According to r2SCAN+rVV10, SnTeS4 (P2/c) has a modulus of rigidity (G) of 19 GPa and a Young's modulus E of 47 GPa. According to GGA-PBEsol, Li₃Sc₃MgCu₄Ga₄ (No. 160) has a modulus of rigidity (G) of 45 GPa and a Young's modulus E of 113 GPa. According to r²SCAN, Mn3RhB (Pm-3m) has a modulus of rigidity (G) of 50 GPa and a Young's modulus E of 130 GPa. According to r²SCAN, Nb₁₂VO₁₂ (No. 229) has a modulus of rigidity (G) of 125 GPa and a Young's modulus E of 319 GPa. At the r2SCAN+rVV10 level, Sb₂Se₂S (No. 62) shows a modulus of rigidity (G) of 15 GPa and a Young's modulus E of 37 GPa. According to r²SCAN, full-Heusler Fe₂NbAl has a modulus of rigidity (G) of 148 GPa and a Young's modulus E of 365 GPa. At the r2SCAN+U level, CuMnTeO₆ (No. 33) shows a modulus of rigidity (G) of 76 GPa and a Young's modulus E of 202 GPa. According to r²SCAN, Ti₆Fe₇Zn₅ (No. 164) has a modulus of rigidity (G) of 77 GPa and a Young's modulus E of 193 GPa.